DFT results

crystal	case	method	remark	result
a-HfO2 slab with 6.7 surface OH per nm²	reaction Hf(NMe2)4 → HfC8H24N4(H)* (in which the surface's O-H bond parts, with what it took from the surface in brackets; Hf(NMe2)4 = tetrakis(dimethylamido)hafnium) at a full inhibitor layer of 1-hexyne (bound by BuCCH + OH* → C6H9* + H2O; 5.0 per nm²), lateral cell area: 1.19 nm²	ωB97M-V//r²SCAN+rVV10	not checked against measurements; a product has no bond to the surface, and might desorb; one patch of a glass that a learned potential made; the inhibitors move aside, over an unknown barrier	ΔE_rxn (separated reactants → adsorbed products) 1.47 eV
amorphous Si3N4 surface with 4.3 NH2 nm⁻² and 4.3 NH nm⁻²	reaction Ir(MeCp)(chd) → Ir(MeCp)* + chd (Ir(MeCp)(chd) = (1,3-cyclohexadiene)(methylcyclopentadienyl)iridium), lateral cell area: 1.16 nm²	optB88-vdW//r²SCAN+rVV10	not checked against measurements; its edge-sharing tetrahedra may be unusually reactive; one patch of a glass that a learned potential made; the slab has a lower form	ΔE_rxn (separated reactants → adsorbed products) 1.31 eV; overall reaction energy, separated reactants to separated products 1.79 eV; energy of desorption of the volatile product 0.48 eV
clean Ru(0001) surface	reaction [C6H8]H* + RuO4 → [C6H8]ORuO2(OH)* at a full inhibitor layer of 1-hexyne (bound by BuCCH → C6H9* + ½ H2; 6.3 per nm²), lateral cell area: 1.57 nm²	optB88-vdW//r²SCAN+rVV10	not checked against measurements	ΔE_rxn (separated reactants → adsorbed products) -1.39 eV
unpassivated a-Al2O3 slab without adsorbates	reaction Ru(tmm)(CO)3 → Ru(tmm)(CO)2* + CO (Ru(tmm)(CO)3 = tricarbonyl(trimethylenemethane)ruthenium) at a full inhibitor layer of (dimethylamino)trimethylsilane (bound by SiMe3(NMe2) → SiC4H12N* + CH3*; 0.9 per nm²), lateral cell area: 1.11 nm²	optB88-vdW//r²SCAN+rVV10	not checked against measurements; one patch of a glass that a learned potential made	ΔE_rxn (separated reactants → adsorbed products) 0.34 eV
clean W(110) surface	reaction C6H5* + H2 → C6H6 + H* at a full inhibitor layer of C6H6 (bound by C6H6 → C6H5* + ½ H2; 2.7 per nm²), lateral cell area: 1.48 nm²	r²SCAN+rVV10	this method missed its lab check on layers' densities and losses	ΔE_rxn (separated reactants → adsorbed products) -1.15 eV; overall reaction energy, separated reactants to separated products 1.33 eV; energy of desorption of the volatile product 2.49 eV
methylated amorphous SiO2 with 2.8 × 10¹⁴ Si-CH3/cm² and 1.4 × 10¹⁴ OH/cm² (SiOCH model)	reaction C10H23Si* + H2 → C10H24Si + H* at a full inhibitor layer of (dimethylamino)dimethyl(octyl)silane (bound by SiMe2(nOct)(NMe2) + H* → SiC10H23* + C2H7N; 0.7 per nm²), lateral cell area: 1.45 nm²	HSE06-D3(BJ)//r²SCAN+rVV10	r2SCAN+rVV10 missed its lab check on layers' densities and losses; one patch of a glass that a learned potential made; the slab may have a lower form	ΔE_rxn (separated reactants → adsorbed products) 0.76 eV; overall reaction energy, separated reactants to separated products 1.80 eV; energy of desorption of the volatile product 1.04 eV
disordered RuO2 layer on Ru(0001), with 3.8 OH per nm² (a model of ruthenium's native oxide)	reaction C4H9S* + H2O → BuSH + OH* at a full inhibitor layer of butanethiol (bound by BuSH + OH* → C4H9S* + H2O; 3.8 per nm²), 1.57 nm² cell	optB88-vdW//r²SCAN+rVV10	r2SCAN+rVV10 missed its lab check on layers' densities and losses; its electronic state is in doubt; one patch of a glass that a learned potential made	ΔE_rxn (separated reactants → adsorbed products) 0.92 eV; overall reaction energy, separated reactants to separated products 1.68 eV; energy of desorption of the volatile product 0.77 eV
AlN(0001), with NH2 on three in four of the top Al atoms and NH3 on the rest, carrying the product of N-H* + MoO2(acac)2 → N-MoO(OH)(acac)2*	reaction MoO(OH)(acac)2* + H2 → (MoO(OH)(acac)2·H2)* (with its H-H bond parted), lateral cell area: 1.00 nm²	rev-vdW-DF2//r²SCAN+rVV10	not checked against measurements; its electronic state is in doubt; the path was followed in a higher electronic state; the polar slab has an unscreened field; the precursor's own reaction is doubtful; the reference surface relaxed to a lower form	ΔE_rxn (separated reactants → adsorbed products) 0.15 eV
clean Cu(111) surface	reaction HfCl4 → HfCl4* (between the inhibitors) at a full inhibitor layer of p-toluidine (bound by toluidine → C7H8N* + ½ H2; 4.0 per nm²), less one molecule per cell,, lateral cell area: 1.48 nm²	r²SCAN+rVV10	not checked against measurements; the inhibitors move aside, over an unknown barrier	ΔE_rxn (separated reactants → adsorbed products) -1.83 eV
clean Pt(111) surface	reaction HfCp(NMe2)3 → C11H22HfN3* + H* (by C-H scission; HfCp(NMe2)3 = (cyclopentadienyl)tris(dimethylamido)hafnium), lateral cell area: 1.07 nm²	rev-vdW-DF2//r²SCAN+rVV10	not checked against measurements; its electronic state is in doubt	annealed-surface reaction energy, separated reactants to adsorbed products -2.83 eV
wurtzite CoO(0001) with 5.7 bridging OH per nm² (a model of cobalt's native oxide), carrying the product of Ru(dmbd)(CO)3 → Ru(dmbd)(CO)2* + CO	reaction Ru(dmbd)(CO)2* + H2 → Ru(dmbd)(CO)2(H2) (which leaves the surface), lateral cell area: 1.40 nm²	rev-vdW-DF2//r²SCAN+rVV10	not checked against measurements; other bonds change too; this method nearly closes the oxide's gap	ΔE_rxn (separated reactants → adsorbed products) 0.32 eV
hydroxylated monoclinic ZrO2(-111), with 4.5 bridging OH per nm², carrying the product of Ru(chd)(CO)3 → Ru(chd)(CO)2* + CO	reaction Ru(chd)(CO)2* + H2 → RuH(CO)2(chd·H)*, lateral cell area: 1.33 nm²	optB88-vdW//r²SCAN+rVV10	not checked against measurements; other bonds change too; the path runs on past a lower product; the reference surface relaxed to a lower form	ΔE_rxn (separated reactants → adsorbed products) 0.67 eV
Si0.5Ge0.5(100) with OH on each dimer's Si and H on its Ge, on alternate sides of the row	reaction Ge-H* + MoOCl4 → Ge-(MoOCl4·H)*, lateral cell area: 1.22 nm²	HSE06-D3(BJ)//r²SCAN+rVV10	not checked against measurements; one random arrangement of the alloy	ΔE_rxn (separated reactants → adsorbed products) -0.92 eV
clean Mo(110) surface	reaction MoO2Cl2 → MoO2Cl2* (between the inhibitors) at a full inhibitor layer of butanethiol (bound by BuSH → C4H9S* + ½ H2; 5.9 per nm²), less one molecule per cell,, lateral cell area: 1.54 nm²	rev-vdW-DF2//r²SCAN+rVV10	not checked against measurements	ΔE_rxn (separated reactants → adsorbed products) -3.22 eV
CoSi2(111) terminating in a Si-Co-Si sandwich layer, without adsorbates	reaction C4H9S* → C4H9* + S* at a full inhibitor layer of butanethiol (bound by BuSH → C4H9S* + H*; 3.6 per nm²), lateral cell area: 1.10 nm²	rev-vdW-DF2//r²SCAN+rVV10	r2SCAN+rVV10 missed its lab check on layers' densities and losses; the products may lie far above their lowest places	reaction energy with products adsorbed -0.73 eV
bare C54-TiSi2(001)	reaction Ru(PhEt)(Et-chd) → C16H21Ru* + H* (by C-H scission, with further changes of bonds; Ru(PhEt)(Et-chd) = (1-ethyl-1,4-cyclohexadiene)(ethylbenzene)ruthenium), 1.57 nm² cell	r²SCAN+rVV10	not checked against measurements; other bonds change too; the slab has a lower form	ΔE_rxn (separated reactants → adsorbed products) -2.96 eV
TiN (100), bare	reaction [C8H17O3P]H* + MoO2Cl2 → [C8H17O3P]MoOCl2(OH)* at a full inhibitor layer of octylphosphonic acid (bound by OctPO3H2 → PC8H18O3* + ½ H2; 5.0 per nm²), less one molecule per cell,, lateral cell area: 1.78 nm²	rev-vdW-DF2//r²SCAN+rVV10	not checked against measurements; its electronic state is in doubt	ΔE_rxn (separated reactants → adsorbed products) -1.13 eV
bare β-Mo2N(001)	reaction MoO2Cl2 → MoO2Cl* + Cl*, lateral cell area: 1.44 nm²	rev-vdW-DF2//r²SCAN+rVV10	not checked against measurements; its electronic state is in doubt; r2SCAN+rVV10's magnetism here may be an artefact; the slab has a lower form	ΔE_rxn (separated reactants → adsorbed products) -4.80 eV
amorphous Si2N2O with 1.7 NH2, 3.4 OH and 3.4 NH per nm²	reaction N-H* + Hf(MeCp)2Me(OMe) → N-Hf(MeCp)2Me* + MeOH (Hf(MeCp)2Me(OMe) = methoxo(methyl)bis(methylcyclopentadienyl)hafnium), 1.18 nm² cell	optB88-vdW//r²SCAN+rVV10	not checked against measurements; its edge-sharing tetrahedra may be unusually reactive; one patch of a glass that a learned potential made; the slab has a lower form	ΔE_rxn (separated reactants → adsorbed products) -0.66 eV; overall reaction energy, separated reactants to separated products 0.14 eV; energy of desorption of the volatile product 0.80 eV
a-TiO2 with 4.1 OH nm⁻², bearing O-Ru(C5H5)* from O-H* + RuCp2 → O-Ru(C5H5)* + CpH	reaction Ru(C5H5)* + H2 → RuH(C5H5)* + H* (with that H on an atom that held the fragment), lateral cell area: 1.46 nm²	optB88-vdW//r²SCAN+rVV10	not checked against measurements; one patch of a glass that a learned potential made; the path runs on past a lower product	ΔE_rxn (separated reactants → adsorbed products) 0.27 eV
bare Co(0001)	reaction Hf(MeCp)2Me2 → Hf(MeCp)2Me* + Me* (Hf(MeCp)2Me2 = dimethylbis(methylcyclopentadienyl)hafnium), 1.47 nm² cell	optB88-vdW//r²SCAN+rVV10	not checked against measurements	annealed-surface reaction energy, separated reactants to adsorbed products -1.67 eV
Si(100)-(2×1), with one Cl on each dimer atom	reaction Hf(MeCp)2Me(OMe) → HfC13H17O(Cl)* + CH3* (in which the surface's Si-Cl bond parts, with what it took from the surface in brackets; Hf(MeCp)2Me(OMe) = methoxo(methyl)bis(methylcyclopentadienyl)hafnium), 1.18 nm² cell	HSE06-D3(BJ)//r²SCAN+rVV10	not checked against measurements; a product has no bond to the surface, and might desorb	ΔE_rxn (separated reactants → adsorbed products) -1.90 eV
a-WO3 surface (4.1 OH nm⁻²) representing the native oxide of tungsten	reaction O-H* + MoCl5 → O-MoCl4* + HCl, lateral cell area: 1.46 nm²	HSE06-D3(BJ)//r²SCAN+rVV10	not checked against measurements; one patch of a glass that a learned potential made	ΔE_rxn (separated reactants → separated products, surface annealed) -0.67 eV
bare cubic TaN(100), distorted	reaction pyridine → C5H4N* + H* (by C-H scission, with the H going to the surface's N), 1.54 nm² cell	rev-vdW-DF2//r²SCAN+rVV10	not checked against measurements; a structure isn't fully relaxed; its electronic state is in doubt; the ideal slab's distortion is peculiar to this cell	annealed-surface reaction energy, separated reactants to adsorbed products -1.19 eV
hydroxylated rutile SnO2(110), with 4.7 terminal OH and 4.7 bridging OH per nm²	reaction O-[C3H9Si]* + HfCl4 → O-HfCl3* + [C3H9Si]Cl at a full inhibitor layer of (dimethylamino)trimethylsilane (bound by SiMe3(NMe2) + H* → SiC3H9* + C2H7N; 2.3 per nm²), less one molecule per cell,, lateral cell area: 1.29 nm²	HSE06-D3(BJ)//r²SCAN+rVV10	not checked against measurements; sensitive to the slab's thickness	ΔE_rxn (separated reactants → adsorbed products) -1.13 eV; overall reaction energy, separated reactants to separated products -0.73 eV
Ge(100)-(2×1) with two H per dimer, one on each dimer atom	reaction Ru(EtCp)2 → Ru(EtCp)* + EtCp* (with further changes of bonds; Ru(EtCp)2 = bis(ethylcyclopentadienyl)ruthenium), lateral cell area: 1.28 nm²	HSE06-D3(BJ)//r²SCAN+rVV10	not checked against measurements; other bonds change too	annealed-surface reaction energy, separated reactants to adsorbed products 0.30 eV